According to DFT-PBEsol, rhombohedral Ta5V2 (space group No. 166) has a volume of 16.3 Å3/atom.

According to DFT-r2SCAN, cubic ZrTiCo2 (space group No. 225) (-1.6% biaxial strain in the (111) plane) has a total magnetic moment per atom of 0.47 μB per atom.

According to DFT-HSE06, hexagonal NaCaLuH6 (space group No. 174) (+1.6% biaxial strain in the (11-20) plane) (remark: doubtful) has an effective mass of electrons of 1.03 m_e.

At the DFT-r2SCAN level, cubic Lu3GaO (space group No. 221) shows a Poisson's ratio (Voigt–Reuss–Hill average) of 0.285, a vL (polycrystal) of 3.927 km/s, an aggregate shear-wave velocity VS of 2.152 km/s and a θD from elastic constants of 268.1 K.

According to HSE03, cubic XeF2 (space group No. 225) (remark: doubtful: a missing or small moment may come from starting with too little spin, or none) has an average DOS within approximately ±0.2 eV of the Fermi level of 1.909 states/eV per atom and a Fermi-surface average of vF of 1.865 10⁵ m/s.

According to DFT-HSE06, rhombohedral BaCoNi3O8 (space group No. 166) (on the lattice of CaCoNi3O8) has a calculated bandgap energy of 0.00 eV.

At the PBEsol+U+SOC level, tetragonal SmPt2Zn2 (space group No. 123) (+0.8% biaxial strain in the (110) plane) shows an average DOS within approximately ±0.2 eV of the Fermi level of 0.864 states/eV per atom.

At the MACE-MPA-0 (machine-learned potential) level, orthorhombic BaSr3O3 (space group No. 44) (+0.5% biaxial strain in the (001) plane) shows a ΔE vs. the undeformed cell of 0.150 meV atom⁻¹ and a half-trace of the in-plane stress tensor (compression negative) of 0.164 GPa.

According to DFT-PBEsol, Co3Pd2Si5 (space group P4/mmm) (remark: without LO-TO splitting) has a highest-frequency Γ mode without LO–TO splitting of 392 cm⁻¹.

At the rVV10 level, C16F8I2 (space group P21/c) (at 8 GPa) shows a calculated bandgap energy of 1.79 eV.

At the DFT-HSE06 level, TiRuCoAl (space group Pmmm) (remark: doubtful) shows a calculated min. direct gap of 0.639 eV.

At the PBEsol+DMFT level, cubic Ti3GeO (space group No. 221) (on the lattice of Ti3PbO) shows a largest lasting magnetic moment of any d shell in the paramagnetic regime of 0.605 Bohr magnetons, a maximum instantaneous local moment of a d shell of 1.704 Bohr magnetons and a quasiparticle mass renormalization of 1.679.

At the rev-vdW-DF2 level, trigonal NbRe2S3Se3 (space group No. 156) shows an average DOS within approximately ±0.2 eV of the Fermi level of 0.944 states/eV per atom.

According to DFT-r2SCAN, cubic Pd2MnGa (space group No. 225) has a volume of 14.6 Å3/atom.

According to DFT-PBEsol, tetragonal Ta5VCr2 (space group No. 139) (+4.5% biaxial strain in the (110) plane) has a calculated bandgap energy of 0.00 eV.

According to DFT-r2SCAN, tetragonal K6ZnCdH10 (space group No. 121) (-1% biaxial strain in the (001) plane) has an εzz (z normal to the (001) plane) of 0.665 %.